Computed values

Q: What does optB88-vdW give for orthorhombic Sr₂Bi₂O₇ [Imma] (-1.6% uniaxial deformation along [001])?
A: The mean atomic volume is 15.7 A^3/atom.

Q: What does HSE06+D3(BJ) give for BiSbTe5 [Cm] (-3% uniaxial strain along [010])?
A: The calculated energy gap is 0.86 eV.

Task: estimate the DFT-PBEsol result for VRu2Zn [P4/mmm].
Answer: ΔH_f -0.22 eV/atom

Q: What does RS-DDH+SOC give for LaTaO4 [Cmc21] (-3.6% biaxial strain in the (010) plane, other dimensions held)?
A: The calculated min. direct gap is 5.425 eV.

Q: What does hybrid DFT (HSE06) give for Na2AuCoO4 [Pm]?
A: The highest spin moment of any atom is 1.785 μ_B.

Q: What does DFT (LDA) give for trigonal In₄NAs₂Sb [P3m1]?
A: The mean atomic volume is 25.6 A^3/atom.

Q: What does DFT (LDA) give for monoclinic Cs₂Sn₂BrCl₅ [Cm] (remark: doubtful: it includes the strain energy of another functional's geometry)?
A: The ΔH_f is -1.55 eV/atom.

Task: estimate the r²SCAN+D3(BJ)-ATM result for trigonal CaAl₂Ge₂O₈ [P3̄].
Answer: average high-frequency dielectric constant 2.705, long-wavelength refractive index n_∞ averaged over polarisation directions 1.645 and optical anisotropy Δn (n_e − n_o) -0.001
In experiments on CaAl2Ge2O8 (phase not stated), the refractive index is 1.647 (at 589 nm, greatest principal value).

Task: estimate the DFT-PBEsol result for cubic TiRuTe [F4̄3m] (lattice fixed to that of ZrRuTe).
Answer: calculated min. direct gap 0.674 eV

Task: estimate the PET-OMAD-S+D3(BJ) (machine-learned potential) result for CsYCdI6 [P312] (remark: doubtful: it relaxed to a cell whose proportions differ from the given one's by over 8%).
Answer: G_Hill 3.26 GPa, VRH Young's modulus 9.12 GPa, c11 28.74 GPa, c12 17.28 GPa, c13 10.52 GPa and c33 14.14 GPa

Task: estimate the r²SCAN+D3(BJ)-ATM result for orthorhombic CdZrO₃ [Pnma].
Answer: mean atomic volume 12.6 A^3/atom

Q: What does PET-MAD-S 1.6+D3(BJ) (machine-learned potential) give for Mg2PbGeP2As2 [C2]?
A: The mean atomic volume is 25.2 A^3/atom.